1. Sr2SnO4 in P42/ncm: hybrid DFT (HSE06) E_f -2.5 eV/atom
2. BaMg3 in Fm-3m, (110) surface, 11.0 Å film: TM calculated energy gap 0.0 eV
3. Ca8As5Se in I-4, neutral Ca vacancy (site 1 of 2), 28-atom cell: r2SCAN+SOC mean density of states in a window of roughly ±0.4 eV centred on EF 0.441 states/eV per atom
4. V2CrB6 in P6/mmm, (10-10) surface plane, 8.9 Å thick: DFT (r2SCAN) (remark: doubtful: it includes the strain energy of another functional's geometry) E_surf 3.2 J/m^2
5. Nb2TiSiC4 in P3m1: AM05 mean density of states in a window of roughly ±0.4 eV centred on EF 0.452 states/eV per atom
6. ScCu4P2 in P4_2/mnm, neutral missing P atom (v_P), supercell size: 28 atoms: DFT (PBEsol) mean density of states in a window of roughly ±0.4 eV centred on EF 0.320 states/eV per atom
7. ZrMnPt2 in I4/mmm, (1 0 0) surface plane, 8.0 Å thick: PBEsol+DMFT calculated energy gap 0.0 eV
8. Ge2Te3 in P-31m, sheet, 2 layers: hybrid DFT (HSE06) (remark: doubtful) mean density of states in a window of roughly ±0.2 eV centred on EF 0.304 states/eV per atom